First-principles data

## Si0.5Ge0.5(100)-(2×1) slab whose dimer atoms each carry one Cl, surface Si atom (bonded to Cl, Si and 2 Ge, and to N of the adsorbate; 1.7 Å below the adsorbate-free surface's top heavy atom) beside intact adsorbed Hf(NMe2)4, coverage 0.82 per nm²
r2SCAN+rVV10 results
remark: one random arrangement of the alloy; at best metastable, as a reacted form is lower
bond length Si-Cl: 2.35 Å
bond length Si-Si: 2.41 Å
shortest bond length Si-Ge: 2.46 Å
longest bond length Si-Ge: 2.62 Å
bond length Si-N (to the adsorbate): 1.88 Å